Simulation summary

Compound, Space group, System, Functional, Remark, Result
Ni3Si, Pm-3m, "(111) surface, 6.1 Å film", DFT-PBEsol, doubtful: it includes the strain energy of another functional's geometry, surface energy 2.23 J/m²
Al2AsBi, P3m1, "(11-20)-oriented surface, 6.4-Å-thick slab", DFT-PBE, -, mean distance to the nearest neighbour 2.540 Å; distance between the film's outermost nuclei 5.124 Å; shortest distance between two atoms 2.447 Å
KMg4AsO3, P-6m2, -, WC, -, volume 17.9 Å³ per atom
ZrTiSiGe, Pm, "neutral C interstitial defect (C_i), 32-site supercell, all Δμ = 0 relative to the elemental phases", DFT-r2SCAN, doubtful: it includes the strain energy of another functional's geometry, formation energy 1.85 eV